Q: What does r2SCAN meta-GGA give for orthorhombic GeSCl₂(001) surface [Pnna, #52]?
A: The ionization potential is 7.50 eV.